Calculated properties

Q: What does DFT-PBEsol give for the Ag<sub>2</sub>PdF<sub>4</sub>(010) surface (space group P2<sub>1</sub>/c) (film thickness 13.1 Å)?
A: The valence band maximum below the vacuum level is 5.91 eV.